At the HISS level, one Cl atom replacing one O atom in amorphous In-Zn oxide (In:Zn atomic ratio 1:5) (site: O, original bond lengths: O–Zn 2.00 and 2.11 Å, O–In 2.15 and 2.21 Å) (remark: a learned potential made the glass; not checked against measurements; one site in one model; may include the glass's own relaxation) shows a Fermi level, counted upwards from the conduction band minimum, at which the ion takes two electrons and parts into a neutral O vacancy and a distant ion (charge +1) of 0.10 eV.